With RPBE, we obtain for a 4-atom In cluster on the bare TiN(100) surface (lowest-energy structure found, unreacted with the surface) (remark: the same calculation in r2SCAN+rVV10 missed its lab check; the program warned about an electronic state) an adatom detachment energy (one atom, final state an isolated adatom) of 0.95 eV.